Simulation summary

Compound	Space group	Functional	Formation energy per atom [eV atom⁻¹]
Ge2Se5	C2/c	r2SCAN+rVV10	-0.2